DFT results

* (100) Sr8Ag surface [No. 139], 13.7 Å thick layer: r²SCAN average nearest-neighbour interatomic distance 3.809 Å, distance between the top and bottom atomic planes of the slab 12.96 Å, shortest nearest-neighbor distance 3.552 Å
* (010) MgHg2SeTe2 surface [No. 8], 9.0 Å thick layer: HSE average nearest-neighbour interatomic distance 2.647 Å, distance between the top and bottom atomic planes of the slab 7.416 Å, shortest nearest-neighbor distance 2.521 Å